First-principles data

[r2SCAN+rVV10//rev-vdW-DF2] reaction Rh(cyclo[CH2CHCHCHCHCH])(MeCp)* → Rh(MeCp)* + cyclo[CH2CHCHCHCHCH]* on Rh(100) (remark: this method puts whole depositions too far uphill; a bond is so stretched that an adsorbate may be little more than its pieces; a ligand is bound by another atom than usual; an adsorbate's ring lies on the surface, and has nearly left its metal): reaction energy E_rxn, non-interacting separate adsorbates = -0.52 eV
[transition-state theory on rev-vdW-DF2 with r2SCAN+rVV10's prefactor] single Zn adatom supported on a MoTe2 monolayer sheet (remark: the same calculation in r2SCAN+rVV10 missed its lab check on barriers; only a scale, as the barrier is under 3 kT): single-path hopping rate in the most favourable direction at 25 °C = 4.5e+11 s⁻¹, single-path hopping rate in the most favourable direction at 100 °C = 5.3e+11 s⁻¹, single-path hopping rate in the most favourable direction at 250 °C = 6.2e+11 s⁻¹, single-path hopping rate in the most favourable direction at 400 °C = 6.9e+11 s⁻¹
[RPBE] diffusion of the pair of substitutional Mn and a vacancy on Ni sites along the Σ5 (310)[001] symmetric tilt grain boundary in CsCl-type NiAl (remark: not checked against measurements; a lower path may exist): [001] migration barrier = 1.59 eV, [1-30] migration barrier = 3.44 eV, migration barrier along the easiest direction, referenced to bulk = -0.81 eV, migration barrier in the easiest direction minus the bulk's, plus the segregation energy = -1.58 eV
[HSE06] cubic In2O3, Ir_In, charge +2, spin 1, on the In site with 6 O at a mean 2.18 Å, about Ci symmetry, nucleus: In with 6 O at 2.10 to 2.37 Å, 3.37 Å from the atom with the most spin, mean of 2 alike (remark: the isotropic part lacks core polarization): ¹¹⁵In HFC tensor principal value closest to zero = 33.7 MHz, principal ¹¹⁵In hyperfine coupling constant of intermediate magnitude = 35.1 MHz, largest-magnitude principal component of the indium-115 hyperfine interaction = 46.5 MHz